Ta diffusion along the coincidence interface between Ru (0001) and the N-terminated (111) face of TiN, matched at 16:13 surface cells, rotated by 13.9°, TiN strained by 0.3% and 0.3% | DFT-PBEsol (remark: the same calculation in r2SCAN missed its lab check; an idealized interface) | energy of substitutional Ta relative to the lowest-energy Ta configuration there: 0.00 eV | energy difference between the substitutional Ta–vacancy pair on Ru sites and the most stable state of Ta there: 1.18 eV
clean Cu(111), C atom (in C5H4; bonded to 2 C, and to 2 Cu of the surface) of the adsorbed product of the step C5H5* → C5H4* + H* (earlier: Cp is adsorbed alone), coverage 1.14 per nm² | r²SCAN ΔSCF on r²SCAN+rVV10 geometries (remark: its lab check passed, but had no case like this; the product may have lower forms) | BE(C 1s) relative to the Fermi edge with single-line experimental calibration: 283.08 eV
monoclinic zirconium oxide, carbon substituting for oxygen neighboring aluminum substituting for zirconium, charge 0, spin 1/2, on the O site with 3 Zr at a mean 2.09 Å, about C1 symmetry, nucleus: O with 3 Zr at 2.03 to 2.17 Å, 2.98 Å from the atom with the most spin | hybrid DFT (HSE06) (remark: this charge is never the stable one) | ¹⁷O A_iso: -7.21 MHz | electron–nuclear dipolar coupling constant T for ¹⁷O (A∥ = A_iso + 2T): -2.52 MHz | oxygen-17 quadrupole coupling constant (QCC): 0.71 MHz | EFG asymmetry parameter η: 0.40 | integrated spin magnetization in the atom's Voronoi volume: 0.020 electrons | N_s↑ − N_s↓ in the atom's PAW sphere: 0.001 electrons
reaction TiCpCl3* → TiCl3* + (Cp)* on Si-terminated C54-TiSi2(111) precovered with 17.6 Ti per nm², 1.36 nm² cell | rev-vdW-DF2 (remark: DFT didn't follow the whole path) | d_TS(Ti-C), breaking bond: 2.21 angstrom | ν_imag of the transition state (magnitude, slab frozen): 69 cm^-1 | ZPE correction to the forward barrier: -0.11 eV
RuAl (Pm-3m), B on Al's site near Al on Ru's site | DFT-PBEsol (remark: not checked against measurements) | formation energy relative to that of off-center B on Ru's site: -0.76 eV
ferroelectric orthorhombic hafnium dioxide, yttrium substituting for hafnium neighboring nitrogen substituting for oxygen, in its lowest form at each charge | DFT (r2SCAN) (remark: not checked against measurements) | lowest diagonal component of the elastic dipole tensor in its principal axes, for charge state +2 and a Fermi level at the valence band edge (positive if it swells the crystal): 10.5 eV | elastic dipole P_mid (intermediate eigenvalue, positive for outward expansion of the crystal), charge +2, E_F = VBM: 19.3 eV | elastic dipole tensor, max. principal value (q = +2, E_F at VBM, > 0 for expansion): 21.6 eV
polar Pca2₁ phase of HfO2 with 6.25 cat.% Y and 6.25 cat.% P, stress-free, one quasi-random Hf28Y2P2O64 cell | r²SCAN+rVV10 | theoretical density: 9.583 g/cc | effective polar vibrational mode frequency: 266 cm^-1
Ge on Hf's site near the interface of amorphous HfO2 on amorphous SiO2, 0.1 Å into the amorphous HfO2 from interface 2, at a site bonded to 7 O | DFT (r2SCAN) (remark: one site in one model; includes a wider rearrangement of the stack; involves a charge at which the stack's own anions bond to each other; not converged with the cell's size; the same calculation in HSE06 missed its lab check) | effective U for charge state +1: -1.59 eV
complex-formation step [Cd(CH2N5)(H2O)5]⁺ + CH2N5⁻ → [Cd(CH2N5)2(H2O)4] + H2O in aqueous medium, ligand, in any protonation state: 5-aminotetrazolate | ωB97M-V/C-PCM//B3LYP-D4 with no outer waters (remark: the same calculation in ωB97M-V/SMD missed its lab check) | log10 of the association constant at 25 °C: 5.3
NH2NH(ads) → NH2(ads) + NH(ads) on Rh(100) | rev-vdW-DF2 | d(N–N) at the saddle point for the bond being cleaved: 2.05 angstrom | ν_imag of the transition state (magnitude, slab frozen): 316 cm^-1 | net charge on the adsorbate at the saddle point (Bader partitioning): -0.45 e | ZPE correction to the forward barrier: -0.13 eV
amorphous multicomponent oxide with In, Ga and Zn cations in a mole ratio of 5:1:6, In atom (with a share of the trapped electrons; neighbours O at 2.10, 2.10 and 2.19 Å; nearest metal In at 3.02 Å; 1.81 Å from the defect) at an O vacancy (charge 0; the missing O was bonded to 2 In and 2 Zn; nearest metals In at 1.8 Å, In at 1.9 Å, Zn at 2.0 Å, Zn at 2.6 Å and Ga at 3.7 Å) | r²SCAN ΔSCF (remark: not checked against measurements; a learned potential made the glass) | In 3d binding energy relative to the average for indium in the defect-free film: -0.76 eV
(110) superlattice composed of the perovskites SrTiO3 and SrSnO3, 1 and 1 cation planes in turn, stress-free, space group P21, pseudocubic axes a ≤ b | PBEsol on r²SCAN+rVV10 geometries (remark: this method missed its lab check) | electronic contribution to the permittivity along a: 4.90 | high-frequency relative permittivity ε_∞ in the b direction: 4.92 | ε^∞_cc: 4.80
ZB gallium(III) arsenide, silicon substituting for gallium neighboring oxygen substituting for arsenic, in its lowest form at each charge | DFT (r2SCAN) | (+2/0) thermodynamic transition level above the valence band edge: 0.34 eV | pressure derivative of the (+2/0) level position above the valence-band maximum: -62 meV/GPa | pressure derivative of the (+2/0) level depth below the conduction-band minimum: 172 meV/GPa
gaseous InH2I, name: dihydridoiodoindium | G0W0@ωB97X-D3(BJ)//ωB97X-D3(BJ) (remark: not checked against measurements) | binding energy of occupied level 2 counted down from the HOMO, degenerate levels counted once: 9.8 eV | binding energy of occupied level 3 counted down from the HOMO, degenerate levels counted once: 10.6 eV | binding energy of occupied level 4 counted down from the HOMO, degenerate levels counted once: 11.6 eV | binding energy of occupied level 5 counted down from the HOMO, degenerate levels counted once: 14.7 eV | binding energy of occupied level 6 counted down from the HOMO, degenerate levels counted once: 20.6 eV | binding energy of occupied level 7 counted down from the HOMO, degenerate levels counted once: 25.3 eV
VN (P-6m2), Os migration by the vacancy mechanism, on N's site, paired with a vacancy of N | optB86b-vdW on r²SCAN geometries (remark: not checked against measurements; the host rearranges differently round the pair and the lone vacancy) | solute–vacancy binding enthalpy at 0 K (positive when the pair is bound): 1.93 eV
wurtzite zinc(II) oxide, zinc monovacancy neighboring lithium substituting for zinc, charge -1, spin 1, about C1 symmetry, nucleus: O with 2 Zn at 1.97 Å and 1 Li at 1.99 Å, with the most spin | r²SCAN on HSE06 geometries (remark: in a test radical the isotropic part was over 25% off the all-electron value) | ¹⁷O A_iso: -48.7 MHz | electron–nuclear dipolar coupling constant T for ¹⁷O (A∥ = A_iso + 2T): -58.4 MHz